{"compound": "EuCd2Sb2", "space_group": "P-3m1", "system": "Cd_Eu× defect, supercell of 30 atoms", "method": "GGA-PBEsol", "mean outward shift of the defect site's first shell of neighbours [Å]": -0.129, "largest shift of a host atom [Å]": 0.129}
{"compound": "WMo9Ge4Si2", "space_group": "P1", "system": "neutral Mo vacancy (site 5 of 8), 32-atom cell", "method": "r²SCAN", "mean outward shift of the defect site's first shell of neighbours [Å]": -0.049, "largest shift of a host atom [Å]": 0.189}